First-principles data

compound & space group & theory & remark & result \\
\hline
orthorhombic TiNaF$_4$ & Pbcn, #60 & r2SCAN+U & - & band gap pressure coefficient -6.2 meV/GPa; computed band gap volume deformation potential 0.33 eV; computed change in the smallest direct energy gap per unit volumetric strain 0.20 eV; logarithmic volume derivative of the magnetic moment 0.04; bulk modulus B 52.8 GPa \\
rhombohedral BiSrBaSbO$_6$ & R3, #146 & DFT-r2SCAN & - & effective hole mass parallel to the ab plane 0.99 m_0; hole effective mass along the c axis 1.1 m_0 \\
tetragonal Ga$_3$RhCa & I4mm, #107 & DFT-r2SCAN & - & single-crystal elastic constant C11 109 GPa; single-crystal elastic constant C12 42.7 GPa; single-crystal elastic constant C13 73.8 GPa; single-crystal elastic constant C33 132 GPa; single-crystal elastic constant C44 27.2 GPa; single-crystal elastic constant C66 22.0 GPa \\
Cs2BiCu3F12 & R-3m & r2SCAN+U & - & formation energy from the elements -2.28 eV/atom \\
tetragonal ordered Sr$_{0.5}$Ca$_{0.5}$MgF$_4$ & I$\bar{4}$, #82 & r2SCAN shifted to the HSE06 gap & - & long-wavelength refractive index 1.42; ε$_{inf}$ 2.02; real refractive index (589 nm) 1.43; long-wavelength birefringence 0.001; 589 nm birefringence 0.001; Abbe value 110 \\
tetragonal Ta$_2$La$_3$O$_2$N$_5$ & I4/mmm, #139 & r2SCAN shifted to the HSE06 gap & - & long-wavelength refractive index 2.91; ε$_{inf}$ 8.45; real refractive index (589 nm) 2.97; long-wavelength birefringence 0.331; 589 nm birefringence 0.162; E$_{onset}$ (direct absorption, α = 1/μm) 1.42 eV \\
tetragonal Pd$_7$Y$_3$Ge$_2$ & I4/mmm, #139 & DFT-r2SCAN & - & ε″ (interband, 3 eV) 14; ε″ (interband, 5 eV) 7.5 \\
tetragonal Ba$_2$Ge$_2$Bi & P4/mbm, #127 & r2SCAN+rVV10 & - & ε″ (interband, 3 eV) 8.8; ε″ (interband, 5 eV) 5.9 \\
orthorhombic ZnCu$_4$Ge & Cmcm, #63 & DFT-r2SCAN & - & Cu 3d orbital occupancy per atom 9.8; occupied Cu 3d band centre relative to E$_F$ -3.38 eV; Zn 3d orbital occupancy per atom 10; occupied Zn 3d band centre relative to E$_F$ -7.35 eV; Ge 4s orbital occupancy per atom 1.6; occupied Ge 4s band centre relative to E$_F$ -8.97 eV \\
tetragonal BiPt$_2$Ca$_5$ & I4/mcm, #140 & DFT-r2SCAN & - & average net Bader charge per Ca atom 1.31 e; average net Bader charge per Pt atom -2.17 e; average net Bader charge per Bi atom -2.24 e \\
tetragonal In$_3$Pt$_4$Sc & I4/mmm, #139 & DFT-r2SCAN & - & unscreened Drude plasma energy 5.19 eV; minimum unscreened ħω_p over polarizations 3.11 eV; lowest-energy plasmon 12.61 eV; −ε′/ε″ (633 nm) 0.88; α$_s$ (opaque sample) 34 %; VLT (10 nm film) 37 % \\
triclinic MoNb$_6$Ti$_2$ & P$\bar{1}$, #2 & DFT-r2SCAN & metallic, and in good metals electrons carry most of the heat & K/G 3.81; longitudinal speed of sound 5.31 km/s; speed of sound (transverse waves) 2.34 km/s; average acoustic velocity 2.64 km/s; Debye temp. 303 K; κ$_L$,min 0.83 W/mK \\